| formula | symmetry | theory | absorption of a small sphere in water (400 to 700 nm) [μm²/μm³] | absorption of a small sphere in water (700 to 1350 nm) [μm²/μm³] |
|---|---|---|---|---|
| orthorhombic Ga1 Ge3 Ni4 | Pmc2_1 | r²SCAN | 18 | 5.2 |
| DyPd2Si | Pnma | r²SCAN | 17 | 4.9 |
| tetragonal B2 Rh2 Sr1 | I4/mmm | r²SCAN | 17 | 9.7 |
| cubic Mg1 Rh1 Sb1 | F-43m | r²SCAN | 40 | 6.7 |
| tetragonal Nb2 Pd9 Te1 | P4/mmm | r²SCAN | 9.5 | 3.0 |
| hexagonal In5 La3 Pd1 | P-62m | r²SCAN | 16 | 3.9 |
| ScRh3B2 | P6/mmm | r²SCAN | 14 | 6.3 |
| Sc6WSb2 | P-62m | r²SCAN | 16 | 4.0 |
| hexagonal Al1 C2 Mo4 Zn1 | P-6m2 | r²SCAN | 13 | 4.5 |
| hexagonal Ge2 Ni3 Sc1 | P6_3/mmc | r²SCAN | 21 | 5.8 |
| hexagonal As2 Hf1 Ti1 | P6_3mc | r²SCAN | 16 | 5.7 |
| cubic Co3 Fe1 S4 | P-43m | r²SCAN | 21 | 5.5 |
| tetragonal Cu1 Pt1 Rh1 Ta1 | I-4m2 | r²SCAN | 9.4 | 4.5 |
| tetragonal Mn5 Nb1 Ta4 | P4/mmm | r²SCAN | 6.7 | 1.9 |
| FrZn2F6 | P-31m | r²SCAN | 11 | 10 |
| monoclinic Ca2 Ge1 Sn1 | P2_1/m | r²SCAN | 9.8 | 4.6 |
| tetragonal Al3 Ga1 Y2 Zn4 | P-4m2 | r²SCAN | 11 | 4.7 |
| SrMg2Cu | Cmcm | r²SCAN | 19 | 6.1 |
| tetragonal Mg1 Ru1 Sc2 | P4/mmm | r²SCAN | 18 | 5.7 |
| La2Ru | P42/mnm | r²SCAN | 14 | 4.1 |
| BaRu2Si2 | I4/mmm | r²SCAN | 16 | 8.6 |
| ScRuIrAl | F-43m | r²SCAN | 15 | 9.9 |
| hexagonal B1 Ca1 Pt3 | P-6m2 | r²SCAN | 13 | 3.6 |
| LaAu2InGa | P4/nmm | r²SCAN | 21 | 5.8 |